DFT results

compound & space group & system & functional & remark & surface energy per unit area [J/m²] \\
\hline
(COS)(CO2)7(1 0 1) slab & P2_1 & - & r2SCAN+rVV10 & - & 0.1 \\
orthorhombic Ag2CrO4(0 1 0) slab & - & no spin & r2SCAN meta-GGA & - & 0.4 \\
CsCu2VTe4(0 1 0) slab & Ama2 & - & r2SCAN meta-GGA & - & 0.1 \\
RuOs2Te6(0 0 1) slab & Pbca & - & r2SCAN+rVV10 & - & 1.2 \\
K3PdH3(1 0 1) slab & P4_2/mnm & - & r2SCAN meta-GGA & may be polar & 0.3 \\
Mg3Nb4O12F2(1 0 0) slab & C2/c & - & r2SCAN meta-GGA & - & 1.0 \\
Li4Mg3Zn9In4S20(0 1 -1) slab & P1 & - & r2SCAN+rVV10 & may be polar & 0.8 \\
BiSeCl(1 0 0) slab & Pnma & - & r2SCAN meta-GGA & - & 0.1 \\
Zr6AlGe(1 1 1) slab & Fm-3m & - & r2SCAN meta-GGA & - & 1.7 \\
BaAl3 & Cmcm & (010) surface & r2SCAN meta-GGA & - & 0.8 \\
LaIr(0 1 0) slab & Cmcm & - & r2SCAN+rVV10 & - & 1.0 \\
Bi8In2RhIrTa4O28(0 1 -1) slab & P1 & - & r2SCAN meta-GGA & - & 0.9 \\